Simulation summary

| crystal | system | method | remark | Fermi-referenced Ru 3d5/2 XPS binding energy calibrated to a single measured peak [eV] | Ru 3d5/2 relative binding energy (substrate line set to zero) [eV] | initial-state component of the Ru 3d5/2 binding energy shift with respect to the substrate line [eV] | final-state component of the Ru 3d5/2 CLS (referenced to the substrate line) [eV] |
|---|---|---|---|---|---|---|---|
| uncovered (0001) face of ruthenium | surface Ru atom (bonded to 9 Ru, and to C and Co of the adsorbate; 0.1 Å above the adsorbate-free surface's top heavy atom; one of 2 alike) beside intact adsorbed CoCp(CO)2, surface concentration Γ = 0.99 nm⁻² | r2SCAN ΔSCF on r2SCAN+rVV10 geometries | its lab check passed, but had no case like this; at best metastable, as a reacted form is lower | 279.71 | -0.28 | -0.26 | -0.02 |